Simulation summary

According to CCSD(T)//ωB97X-D3(BJ), the reaction BH(NH3)(g) + e⁻ → B(NH3)(g) + H⁻(g) (remark: not checked against measurements; a ground state's spin is unsure; spin-contaminated) has a thermochemical threshold E_th(0 K) of 2.82 eV.